First-principles data

Crystal & Symmetry & System & Method & Remark & Result \\
\hline
Y2Zn17 & R-3m & +2.4% biaxial strain in the (0001) plane & DFT-PBEsol & - & DOS near EF (about ±0.4 eV) 0.255 states/eV per atom; energy relative to the unstrained structure 10.13 meV/atom; average in-plane stress (tensile positive) 4.766 GPa \\
PI₅ & P4/nmm, #129 & at 4 GPa & r2SCAN+D3(BJ) & doubtful & DOS near EF (about ±0.4 eV) 0.544 states/eV per atom \\
Ca₃Sc₂HfO₉ & P3̄m1, #164 & cell parameters taken from Ba₃Sc₂HfO₉ & DFT-r2SCAN & - & DOS near EF (about ±0.4 eV) 0.723 states/eV per atom \\
CoFe₃N₄ & Pc, #7 & - & DFT-r2SCAN & - & DOS near EF (about ±0.4 eV) 0.525 states/eV per atom \\
Ce2Zn17 & R-3m & - & MS-B86bl & - & DOS near EF (about ±0.4 eV) 0.669 states/eV per atom; electron spin polarization in an energy window around EF 57.90 %; maximum atom-resolved spin moment 0.710 μB \\
Zr₄NiGa & P4/mcc, #124 & at 12 GPa & DFT-PBEsol & - & DOS near EF (about ±0.4 eV) 1.093 states/eV per atom \\
TiAlO₃ & Pnma, #62 & (001) in-plane biaxial strain of +1.5% & DFT-PBEsol & - & DOS near EF (about ±0.4 eV) 0.429 states/eV per atom; electron spin polarization in an energy window around EF 97.43 %; maximum atom-resolved spin moment 0.906 μB; energy relative to the unstrained structure 5.132 meV/atom; average in-plane stress (tensile positive) 6.309 GPa \\
CoGaGe & Pnma, #62 & -2.25% (001) biaxial strain, out-of-plane dimension fixed & DFT (LDA) & - & DOS near EF (about ±0.4 eV) 0.575 states/eV per atom \\
Ti₂TaNbCo₁₂ & P4/mmm, #123 & +1.6% [100] uniaxial strain & DFT-HSE06 & - & DOS near EF (about ±0.4 eV) 0.279 states/eV per atom \\
Sc₄GeTe₃ & Cmmm, #65 & 42% unlike-species pairs, Immm ordering & DFT-r2SCAN & - & DOS near EF (about ±0.4 eV) 0.489 states/eV per atom; energy relative to the Cmmm ordering -0.001 meV/atom \\
LiZrPdGa & P-43m & - & DFT-r2SCAN & - & DOS near EF (about ±0.4 eV) 0.258 states/eV per atom \\
Cu2CdSnS3Se & Cc & - & DFT-r2SCAN & - & DOS near EF (about ±0.4 eV) 0.307 states/eV per atom \\